Calculated properties

Q: What does r²SCAN+D4 give for Te3SeO8 in Ama2?
A: The E_f is -0.98 eV/atom.

Q: What does SevenNet-l3i5 (machine-learned potential) give for Sc3HfAl2Rh6 in Immm?
A: The E_f is -1.06 eV/atom.

Task: estimate the PET-OMAD-S (machine-learned potential) result for ScTiCu4SiAl in P4/mmm.
Answer: E_f -0.35 eV/atom

Q: What does PET-MAD-S 1.6 (machine-learned potential) give for MgAg2SnSe4 in I-4?
A: The E_f is -0.59 eV/atom.

Task: estimate the RPA@r²SCAN result for CaNiGeSi2 in I4mm.
Answer: E_f -0.36 eV/atom

Task: estimate the HSE06 hybrid DFT result for GeSnO in P3m1 (remark: doubtful: it includes the strain energy of another functional's geometry).
Answer: E_f -0.25 eV/atom

Task: estimate the HSE06 hybrid DFT result for Be5Pd in F-43m.
Answer: E_f -0.36 eV/atom

Q: What does WC give for BaZnBiF in P4/nmm?
A: The E_f is -1.70 eV/atom.

Task: estimate the DFT-LDA result for ordered AuSn0.75Ge0.25As in P1 (remark: doubtful: it includes the strain energy of another functional's geometry).
Answer: E_f -0.06 eV/atom

Task: estimate the r2SCAN meta-GGA result for V2Pd in P4/nmm.
Answer: E_f -0.20 eV/atom

As measured, LaCu2Ni3 (P6/mmm) has a formation enthalpy of -128.3 kJ/mol, or -0.2216 eV/atom (298 K).
Task: estimate the HSE06 hybrid DFT result for LaCu2Ni3 in P6/mmm.
Answer: E_f -0.18 eV/atom

Q: What does AM05 give for ordered Hf0.5Zr0.5Cr2 in F-43m?
A: The E_f is -0.07 eV/atom.

Q: What does r2SCAN meta-GGA give for LuInV2O8 in I-4m2?
A: The E_f is -2.73 eV/atom.

Task: estimate the r²SCAN+SOC result for Mg2CuSi2 in P4/mbm.
Answer: E_f -0.03 eV/atom

Q: What does HSE06 hybrid DFT give for Ge2C3 in C2/m?
A: The E_f is 1.01 eV/atom.

Q: What does MACE-MPA-0 (machine-learned potential) give for PbHg4Se4Te in I-4m2?
A: The E_f is -0.23 eV/atom.

Task: estimate the MACE-MPA-0 (machine-learned potential) result for ordered Sn0.375Si0.625 in Cm.
Answer: E_f 0.12 eV/atom

Q: What does RPA@r²SCAN give for Hf2GaC in R-3m?
A: The E_f is -0.79 eV/atom.

Task: estimate the DFT (PBEsol) result for TiRh2Ga in I4/mmm.
Answer: E_f -0.90 eV/atom

Q: What does MS0 give for La2AlSi in Amm2?
A: The E_f is -0.59 eV/atom.

Task: estimate the optB88-vdW result for Ba2Zn4AlGaSn2 in Amm2 (remark: doubtful: it includes the strain energy of another functional's geometry).
Answer: E_f -0.39 eV/atom

Task: estimate the r2SCAN meta-GGA result for In2Sc2Zr in I4/mmm.
Answer: E_f -0.18 eV/atom

Q: What does DFT (PBEsol) give for SnTi3CGe3 in P3m1?
A: The E_f is 0.34 eV/atom.

Task: estimate the SevenNet-l3i5+D3(BJ) (machine-learned potential) result for Al2Ge4O11 in P-1.
Answer: E_f -2.05 eV/atom

Q: What does BEEF-vdW give for Hf4NbMoC6 in C2/m?
A: The E_f is -0.78 eV/atom.

Task: estimate the DFT-LDA result for ZrVSb in I4/mmm (remark: doubtful: it includes the strain energy of another functional's geometry).
Answer: E_f -0.45 eV/atom

Q: What does PET-OMat-S (machine-learned potential) give for LaTaNbRu3 in I4/mmm?
A: The E_f is -0.25 eV/atom.

Task: estimate the r2SCAN meta-GGA result for VRuSi in I4mm.
Answer: E_f -0.50 eV/atom

Q: What does PET-OMAD-S (machine-learned potential) give for TiNbGe in P4/nmm?
A: The E_f is -0.57 eV/atom.

Task: estimate the DFT (PBEsol) result for CsNaTe in P-6m2.
Answer: E_f -0.94 eV/atom

Task: estimate the DFT-LDA result for ordered Mg0.5Cd0.5O in R-3m (remark: doubtful: it includes the strain energy of another functional's geometry).
Answer: E_f -2.09 eV/atom

Q: What does revTPSS give for YSc2InN4 in Pmm2 (remark: doubtful: it includes the strain energy of another functional's geometry)?
A: The E_f is -1.36 eV/atom.